First-principles data

Compound, Space group, Theory, Result
zircon-type VTbO4, -, SCAN, magnetic moment 1.00 μB per atom
Hf3S4Se2, P-3m1, DFT-HSE06, calculated widest gap near the Fermi level 1.207 eV; calculated gap between filled and empty levels 1.207 eV